Calculated properties

| Formula | Symmetry | Theory | Rigidity modulus [GPa] | Young's modulus of elasticity [GPa] | Poisson's ratio (μ) | Density [g/cc] | Bulk modulus [GPa] | Universal anisotropy index A^U |
|---|---|---|---|---|---|---|---|---|
| orthorhombic Ba₃Ag₄Ge₄ | Immm | r²SCAN | 25.3 | 65.2 | 0.29 | 6.57 | 51.4 | 0.09 |